| Formula | Case | Theory | Remark | Result |
|---|---|---|---|---|
| amorphous Al2O3 | reaction Al-O + HF → Al-F + H-O of one molecule with one Al-O bond, at one 1.88 Å bond picked for a low transition state, with the attacked Al bonded to 5 O, and the leaving O to 3 Al at angles of 94° and 131° to the bond | PBE0-D3(BJ) on r2SCAN+rVV10 geometries | the same calculation in r2SCAN+rVV10 missed its lab check on reaction energies; a learned potential made the glass; other bonds change too; the search is unsure in glasses with a metal | energy of the product minus that of the free molecule plus the empty glass -0.88 eV |
| ScI₃(ads) → ScI₂(ads) + I(ads) on Al₃Sc(111) with mixed Al/Sc termination | - | optB88-vdW//rev-vdW-DF2 | this method puts whole depositions too far uphill | reaction energy at infinite separation of the adsorbed species 0.68 eV |
| surface step NH₃* + I* → NH₂* + HI* on the N/Ti-terminated (100) face of TiN | - | RPBE//rev-vdW-DF2 | not checked against measurements | reaction energy at infinite separation of the adsorbed species 1.97 eV |
| reaction Ru(cymene)* + O* → Ru(cyclo[C(CH(CH3)2)CHCHC(CH2)CHCH])* + OH* on Ru(0001) | cymene: p-cymene | rev-vdW-DF2 | this method puts whole depositions too far uphill | reaction energy at infinite separation of the adsorbed species 0.24 eV |
| reaction N2* → 2 N* on Al-terminated θ-CuAl2(001) | - | r2SCAN+rVV10//rev-vdW-DF2 | not checked against measurements; the surface itself rearranges | reaction energy at infinite separation of the adsorbed species -2.85 eV |
| surface reaction cyclo[CH(O)CH₂CH₂CHCHCH](ads) → chd(ads) + O(ads) on Mo(110) | chd: 1,3-cyclohexadiene | optB88-vdW//rev-vdW-DF2 | not checked against measurements | reaction energy at infinite separation of the adsorbed species -1.32 eV |
| amorphous Si3N4 with 4.3 NH2 and 4.3 NH per nm² | reaction N-H* + SiH(NMe2)3 → N-SiH(NMe2)2* + HNMe2 (SiH(NMe2)3 = tris(dimethylamino)silane), 1.16 nm² cell | ωB97M-V//r2SCAN+rVV10 | not checked against measurements; its edge-sharing tetrahedra may be unusually reactive; one patch of a glass that a learned potential made; the slab has a lower form | ΔE_rxn (separated reactants → adsorbed products) -0.95 eV; energy of the separated products relative to the separated reactants -0.80 eV; desorption energy of the gaseous by-product 0.16 eV |
| the reaction CH3C(C)CH3* → CH3C(C)CH2* + H* on Si-terminated Mo5Si3(110) | - | r2SCAN+rVV10//rev-vdW-DF2 | not checked against measurements | reaction energy at infinite separation of the adsorbed species -0.02 eV |